DFT results

[DFT (LDA)] In4GaAlAs6 in #21, Pb_In defect (site 1 of 2), 1 in every 8 substituted (remark: doubtful: it includes the strain energy of another functional's geometry): substitutional energy = 1.22 eV